First-principles data

Crystal  Space group  System  Functional  Electron affinity [eV]
Cu2MgSnTe4  I-4  (103) surface, ending in Te over Cu, from the bulk band edges  DFT-HSE06  4.88
ScGaO3(21-30) surface  P6_3cm  terminated by half a layer of O over 0.5 Ga (out of ScGaO), half a layer of O, ScGa0.5O2 (out of ScGaO3) and ScGaO3, from the bulk band edges  DFT-HSE06  2.31
Sr2ZnAsP(100) surface  Cmc2_1  terminated by Sr2ZnAsP over Sr2ZnAsP, from the bulk band edges  DFT-HSE06  2.49
Sr2MoO4(010) surface  Pbca  terminated by O over Sr, from the bulk band edges  DFT-HSE06  0.97
C12H8Ag2N4  C2/c  (100) surface, ending in half a plane of Ag over N, from the bulk band edges  DFT-HSE06  2.86
SrCo2(PO4)2  P-1  (010) surface, ending in O over Co, from the bulk band edges  DFT-HSE06  2.22
Hg2CdS3(110) surface  Cmc2_1  terminated by HgCdS2 over Hg2S2, from the bulk band edges  DFT-HSE06  5.08
ordered MgTe0.2Se0.8(1110) surface  I-4m2  terminated by Mg5TeSe4 over Mg5TeSe4, from the bulk band edges  DFT-HSE06  3.32
AgAlO2(10-10) surface  P6_3/mmc  terminated by AgO2 over 2 Al, from the bulk band edges  DFT-HSE06  3.53
CaZnSbF(101) surface  P4/nmm  terminated by Ca over ZnF, from the bulk band edges  DFT-r2SCAN  2.52
KBiSe2(10-14) surface  R-3m  terminated by Se over KBi, from the bulk band edges  DFT-HSE06  3.33
MgHg2CdS4  I-42m  (102) surface, ending in MgHg2CdS4 over MgHg2CdS4, from the bulk band edges  r2SCAN+rVV10  5.01